Calculated properties

LDA gives monoclinic K₂GaBC₂ [C2/m, No. 12] (remark: doubtful: it includes the strain energy of another functional's geometry) an alloy formation enthalpy from the P63/mmc parent compounds KBC and KGaC of 103.3 meV per atom.